Computed values

According to r2SCAN-D4//ωB97X-D3(BJ), the gas-phase abstraction Cu(hfac)(cod) + H → Cu(cyclo[CH2CH2CHCHCH2CHCHCH])(hfac) + H2 (cod: 1,5-cyclooctadiene, hfac: hexafluoroacetylacetonate) (remark: the same calculation in ωB97M-V missed its lab check on transition metals' reaction enthalpies) has a ΔrH(298 K) of -91.1 kJ mol⁻¹.
According to rev-vdW-DF2, solid Ce(C13H28N3)3 (C13H28N3 has SMILES CC(C)N=C([N-]C(C)C)N(C(C)C)C(C)C) (molecular crystal, space group P21/c, 4 formula units per primitive cell) has an average Ce–N bond length of 2.530 Å, a closest intermolecular H···H contact of 2.08 Å, a smallest intermolecular C–H separation of 2.78 Å and a closest intermolecular C···C contact of 3.46 Å.
At the r2SCAN on HSE06 geometries level, nitrogen at the oxygen position next to zinc at the indium position in bixbyite indium sesquioxide (charge -1, spin 1/2, on the In site with 6 O at a mean 2.19 Å, about C1 symmetry, nucleus: O with 4 In at 2.17 to 2.20 Å, 2.8 Å from the atom with the most spin) (remark: in a test radical the isotropic part was over 25% off the all-electron value) shows an a_iso(¹⁷O) of -12.3 MHz and an anisotropic ¹⁷O hyperfine coupling constant b (A∥ = a + 2b) of -5.83 MHz.
According to rev-vdW-DF2, SiF3 on Si-terminated ZrSi2(021) (cell axes c < a < b) has a smallest bond length between F of the adsorbate and Zr of the surface of 2.56 Å, a shortest adsorbate-surface Si-Si bond length of 2.30 Å, a smallest bond length between Si of the adsorbate and Zr of the surface of 3.35 Å and a longest F-Si bond length in the adsorbate of 1.64 Å.
According to r2SCAN+rVV10, a gain peak (mostly the antisymmetric C-H stretch of CH3 bonded to Al) in the infrared difference spectrum (after less before, reacting groups only, field normal to the surface, 20 cm-1 line width) of the step AlMe3 → AlMe2* + Me* on Ru(0001) + 1/4 ML O (hcp hollows, 2×2) (in-plane cell area of 1.0 nm²) (remark: not checked against measurements; the product may have lower forms) has an IR intensity gain per cell, expressed as a single line of equal peak height of 2.3 km/mol.
At the r2SCAN + Landauer transport level, the Cu_Si substitutional defect at the (101) twin boundary of MnP-type NiSi (1.98 solute atoms/nm²) (remark: this method missed its lab check on pure metals' clean boundaries; a lower structure may exist; may not be converged) shows a solute-induced increase in specific grain boundary resistance of 0.73 fΩ m², a specific resistance (resistance × area) of 2.41 fΩ m², a mean electron reflection probability of 60.1 % and a ballistic Landauer conductance per unit area of 0.2494 ×10¹⁵ S/m².
At the r2SCAN+rVV10 level, wurtzite Al0.75Sc0.25N with Ca on 8.33% of the cation sites and Zr on 8.33% of the cation sites (stress-free, one quasi-random Al28Sc12Zr4Ca4N48 cell, uniform polarization reversal through the layered hexagonal structure) (remark: not checked against measurements) shows an energy barrier for polarization reversal of 81.8 meV per formula unit, an energy offset of the reversed-polarization state from the starting state, without dopant migration of 8.7 meV per formula unit and a spontaneous polarization Ps (half the switched charge along c) of 101.2 μC cm⁻².
According to r2SCAN+rVV10, SiH2Cl2 on hydroxylated α-Al2O3(1-102) (4.1 terminal OH, 4.1 bridging OH per nm²) (coverage 0.82 per nm², reacted: split into SiH2Cl (on O) and Cl (on Al), 1 Si-Cl bond opened) (remark: not checked against measurements; other products may be lower) has a reactive chemisorption energy, gas-phase reference (negative = exothermic) of -1.84 eV.
According to DFT (r2SCAN), a Ga vacancy near the interface of pseudomorphic Al0.5Ga0.5N on GaN(0001) (3.5 Å into the Al0.5Ga0.5N from interface 2, the N face, (000-1), of GaN against Al0.5Ga0.5N, at a site bonded to 4 N) (remark: one site in one model; a metastable level in HSE06; the defect moves or rebonds away from this site; the same calculation in HSE06 missed its lab check) has a Fermi level position above the GaN VBM where the stable charge state changes between +3 and +2 of 0.24 eV.
According to optB88-vdW//rev-vdW-DF2, the dissociation of adsorbed CH3OH into adsorbed CH3O and H on O-precovered Ir(111) (9.7 O atoms per nm²) (in-plane cell area 1.03 nm²) (remark: the same calculation in rev-vdW-DF2 missed its lab check on clean surfaces' barriers; the barrier may be too high, as the path starts above the reactants' lowest state; the layer rearranges into a higher form than its reference, and a lower one may exist; the search may have missed a lower arrangement of the layer) has an energy of the activated complex relative to the reactant in the gas phase of 0.75 eV and a change in apparent activation energy relative to the clean surface, both measured from the gas phase of 0.74 eV.
According to ωB97M-V/C-PCM//B3LYP-D4, Ge–O bond cleavage in Ge(OH)3-OGe(OH)3 (a cluster model of GeO2) by HF2⁻ in aqueous solution (microsolvated by 4 extra waters, 1 mol/L etchant, associative route) (remark: this method missed its lab check) has a Gibbs energy change ΔG for forming the prereaction complex from the separated reactants at 25 °C of 7.1 kJ mol⁻¹, a G(TS1) − G(separated reactants) for Ge–F formation at 25 °C of 19.3 kJ mol⁻¹, a G(first intermediate, adduct) − G(separated reactants) at 25 °C of -6.0 kJ mol⁻¹, a relative Gibbs energy of the adduct INT2 (25 °C, separated reactants as zero) of -5.7 kJ mol⁻¹, a ΔG(TS3, Ge–O cleavage) vs. separated reactants at 25 °C of 11.3 kJ mol⁻¹ and a G(product complex) − G(separated reactants) at 25 °C of -31.7 kJ mol⁻¹.
According to LAK on r2SCAN geometries, an O atom (bonded to 2 In and 2 Zn; 2.64 Å from the defect) at interstitial H (charge +1; as a hydroxyl; nearest metals Zn at 2.3 Å, Zn at 2.3 Å, In at 2.5 Å, In at 2.6 Å and In at 2.7 Å) in amorphous In-Zn oxide (In:Zn = 5:1) (remark: such values missed their lab check; a learned potential made the glass) has a ¹⁷O quadrupolar coupling constant C_Q of -0.93 MHz.
At the r2SCAN+rVV10 level, Lu:HfO2 in the antipolar Pbca phase, 6.25 cation% Lu, with compensating V_O on 1.56% of O sites (on a (111) polar-phase template at 0% epitaxial strain, in its own energetically favored orientation, one Hf30Lu2O63 quasirandom configuration) shows an effective coordination number of lutetium of 6.4, an average length of bonds to Lu of 2.215 Å, an effective coordination number of hafnium of 6.8, an average length of bonds to Hf of 2.132 Å, an effective coordination number of oxygen of 3.4 and an average length of bonds to O of 2.134 Å.
According to RPBE//r2SCAN+rVV10, the etch step *Zn + *SH + HF(g) + HF(g) → *Zn-F + HF(g) + H2S(g) (HF turning SH into H2S, with a second HF as the proton's relay) on (110) surface of zinc-blende ZnS with a H2S coverage of one per top Zn, one third of it dissociated into SH and H (surface area of 1.22 nm² per cell) (remark: not checked against measurements; a better way to the gas may need less; a lower path may exist; other bonds change too; the reference surface relaxed to a lower form; the saddle covers only part of the step) has a max_(i<j) (Ej − Ei) along the reaction path, including desorption of 0.90 eV.
At the rev-vdW-DF2 level, the Al(CH3)F2 adsorbate on the Al/Ru-terminated RuAl(110) facet (remark: this method missed its lab check on binding energies) shows a harmonic Gibbs free energy of adsorption at 10 Pa and 200 °C of -0.36 eV, a harmonic Gibbs free energy of adsorption at 10 Pa and 300 °C of -0.08 eV and a harmonic Gibbs free energy of adsorption at 10 Pa and 400 °C of 0.18 eV.
According to harmonic transition-state theory on rev-vdW-DF2, the SiH2Cl2* → SiH2Cl* + Cl* step on Si-terminated NbSi2(10-12) at a CH3 precoverage of 7.8 nm⁻² (in-plane cell area 1.53 nm²) (remark: this method missed its lab check on clean surfaces' barriers; the surface itself rearranges; the layer rearranges into a higher form than its reference, and a lower one may exist; may include a further rebuilding of the surface) has a log10 of the backward rate constant in site⁻¹ s⁻¹ at 300 °C and unit coverages of 1.0.
At the RPBE//rev-vdW-DF2 level, the formation of Rh(CH3C(O)CHC(CH2)O)(acac)* and H* from Rh(acac)2* on Rh(100) (acac: acetylacetonate) (remark: this method puts whole depositions too far uphill) shows a reaction energy relative to isolated adsorbed species, without coadsorbate interactions of -0.42 eV.
At the r2SCAN molecular dynamics level, one impact of a neutral 25 eV Ar atom on bare Si(111), with adatoms and rest atoms (2×2) (normal incidence aimed 1.28 Å from one Si and 1.35 Å from another, these lying 1.3 Å and 1.8 Å below the top respectively, slab at 0 K) (remark: not checked against measurements; not converged with the k-mesh; one trajectory, not a mean) shows a number of ruptured slab bonds left unhealed between the remaining atoms after relaxation of 8 and a number of bonds newly made in the slab between the atoms left, after relaxation of 9.
At the HISS level, calcium at the aluminum position next to an aluminum monovacancy in wurtzite aluminium nitride (#186) (total magnetic moment 2 μB for q = +2 and 1 μB for q = +1) (remark: the same atoms are lower as another defect; such values missed their lab check) shows a reorganisation energy λ for q = +2, starting at the q = +1 equilibrium geometry of 0.90 eV, a dimensionless Huang–Rhys coupling constant S for the defect relaxing in charge state +2 from its charge +1 geometry of 14, an effective harmonic phonon energy of the q = +2 potential energy curve in the +2/+1 configuration coordinate diagram of 56 meV, a reorganisation energy λ for q = +1, starting at the q = +2 equilibrium geometry of 0.89 eV, a dimensionless Huang–Rhys coupling constant S for the defect relaxing in charge state +1 from its charge +2 geometry of 14 and an effective harmonic phonon energy of the q = +1 potential energy curve in the +2/+1 configuration coordinate diagram of 57 meV.
According to hybrid DFT (HSE06), near-interface N_O in an a-Al2O3/a-In3GaZn2O8 stack (at a depth of 0.1 Å in amorphous In3GaZn2O8 from interface 1, with 1 Al, 1 Ga and 1 In nearest neighbors) (remark: one site in one model; one charge is only metastable; the glass itself may hold the carrier; includes a wider rearrangement of the stack; not converged with the cell's size; its depth differs with its charge; this method missed its lab check) has a thermodynamic charge-state transition energy (+2/+1) measured from the valence band top of amorphous In3GaZn2O8 of 2.51 eV, an E_CBM(a-In3GaZn2O8) − ε(+2/+1) of -0.25 eV, a thermodynamic charge-state transition energy (+2/+1) measured from the valence band top of amorphous Al2O3 of 2.34 eV and an E_CBM(a-Al2O3) − ε(+2/+1) of 3.10 eV.
According to HISS, magnesium at the hafnium position next to a hydrogen interstitial in hafnium zirconate (#7) (total magnetic moment 1 μB for q = 0 and 0 μB for q = -1, metastable configuration at q = 0) (remark: one charge is never the lowest (negative U); the host itself traps this carrier about as well; this method missed its lab check) has a (0/1-) level relative to the valence band maximum of 1.15 eV and a (0/1-) level's depth below the conduction band minimum of 5.35 eV.
At the LAK on r2SCAN geometries level, a Zn atom (bonded to 4 O at 1.92 to 2.06 Å) in amorphous In-Zn oxide (In:Zn = 1:5) (defect-free, quenched sample 5) (remark: such values missed their lab check; a learned potential made the glass) shows a ⁶⁷Zn quadrupole coupling C_Q (eQV_zz/h) of -17.9 MHz.
At the r2SCAN+rVV10 level, the reaction Hf-O + NH3 → Hf-NH2 + H-O of one molecule with one Hf-O bond in glassy La2Hf2O7 (at one typical bond) (remark: barely checked against measurements; a learned potential made the glass; probably about 0.2 eV too low, to judge by coupled cluster on molecules; the search is unsure in glasses with a metal; the attacked bond doesn't fully break) shows a TS energy (relative to the isolated molecule and bare glass) of 2.18 eV.
At the RPBE on r2SCAN geometries level, vanadium diffusing by the vacancy mechanism in nickel monoaluminide (#221) (Al-site substitutional–vacancy pair, vacancy also on the Al site) shows a V magnetic moment at the saddle point of 1.23 μ_B.
According to harmonic transition-state theory on RPBE//rev-vdW-DF2, the elementary step SiCl2* → SiCl* + Cl* on the Si-terminated (110) surface of Mo3Si at a preadsorbed Si coverage of 14.8 nm⁻² (in-plane cell area 1.35 nm²) (remark: the surface itself rearranges; the layer rearranges into a higher form than its reference, and a lower one may exist; the layer has a lower arrangement that the search missed) has a log10 of the backward rate constant in site⁻¹ s⁻¹ at 300 °C and unit coverages of 6.6.
According to r2SCAN+rVV10, the reaction Si-H + HBr → Si-Br + H2 of one molecule with one Si-H bond in amorphous silicon nitride with excess silicon and 13 at.% incorporated H (SiN:H, simulated as Si52N56H16) (representative 1.48 Å bond, attacked Si with 1 H, 2 N and 1 Si neighbours, leaving H with 1 Si neighbours) (remark: the glass is a bond-switching model; the highest of 3 saddles; rough, as the saddle's unstable mode wasn't resolved; a higher saddle may lie on the way) has a zero-point energy correction to the transition-state energy relative to the free gas and the empty glass of 0.09 eV.
At the r2SCAN+rVV10 level, a Pca2_1 ZrO2 (011) slab in vacuum (8 cation layers) (without surface passivation, polar axis along [001]) (remark: this method missed its lab check; it may have no barrier to the lower form; only metastable) shows a percent change in the distance between cation planes 1 and 2 with respect to the bulk (counting from the positively polarized surface) of -25.2 %, a percent change in the distance between cation planes 2 and 3 with respect to the bulk (counting from the positively polarized surface) of 15.1 %, a percent change in the distance between cation planes 3 and 4 with respect to the bulk (counting from the positively polarized surface) of -5.7 %, a percent change in the distance between cation planes 4 and 5 with respect to the bulk (counting from the positively polarized surface) of 15.3 %, a percent change in the distance between cation planes 5 and 6 with respect to the bulk (counting from the positively polarized surface) of -16.7 % and a percent change in the distance between cation planes 6 and 7 with respect to the bulk (counting from the positively polarized surface) of 15.5 %.
At the rev-vdW-DF2 level, the band of the Si-O stretch of O bonded to Hf and Si (one mode per cell) at the reacting site after the step O-H* + O-Hf(OMe)3* → (O)2Hf(OMe)2* + MeOH (earlier: Hf(OMe)4 monomer binds at O-H and loses OMe as MeOH) on amorphous SiO2 slab bearing 4.1 OH per square nanometer of surface (in-plane cell area of 1.5 nm²) (remark: not checked against measurements; one small patch, and a learned potential made the glass; the product may have lower forms) shows an infrared intensity I⊥ (per cell, field perpendicular to the surface plane) of 53 km/mol.
At the ωB97X-D3(BJ) level, the product complex of the gas-phase reaction Hf(CH3)2Cp2 + Si(OH)3(Si(OH)3) → Hf(Si(OH)3)(CH3)Cp2 + Si(OH)3(CH3) (singlet; second reactant: a molecular model of an oxygen vacancy, which is an Si-Si bond; surface modeled: silica) shows a d(Si–C) for the bond formed by the reaction of 1.85 Å and a Mayer bond order (MBO) of the Si–C bond created during the reaction of 1.18.
According to BEEF-vdW on rev-vdW-DF2 geometries, an ordered monolayer of the carboxylic acid C7H6O2 (R-COOH → RCOO* + H*, R = phenyl, H* on a surface anion) on bare MgO(100) surface (remark: not checked against measurements; a small difference, which magnifies errors) has a differential reaction energy per molecule from 3.25 to 3.79 molecules/nm² (negative = favorable) of -2.7 eV and a differential reaction energy per molecule from 3.79 to 4.55 molecules/nm² (negative = favorable) of -0.6 eV.
According to DFT (r2SCAN), a Zn atom (bonded to 4 O; 3.14 Å from the defect) at interstitial H (charge -1; as H on metal; nearest metals Ga at 1.5 Å, Ga at 2.6 Å, Ga at 2.8 Å, Ga at 3.1 Å and Zn at 3.1 Å) in amorphous gallium zinc oxide with an atomic Ga:Zn ratio of 2:1 (remark: not checked against measurements; a learned potential made the glass; usually not the lowest form at this charge; includes a lasting rearrangement of the glass; without the cell's charged background, about 0.2 eV higher per unit of positive charge; with the core hole its sign may differ) has a Zn 1s binding energy shift without final-state effects, relative to the Zn average in the defect-free film of 0.14 eV and a change in the atom's initial-state Zn 1s binding energy on introducing the defect of 0.06 eV.
According to RPBE on r2SCAN geometries, Rh migration by the vacancy mechanism in MoC (P-6m2) (on C's site, paired with a vacancy of C) (remark: not checked against measurements; the host rearranges differently round the pair and the lone vacancy) has an Eb(solute–vacancy), with Eb > 0 for attraction of 1.00 eV.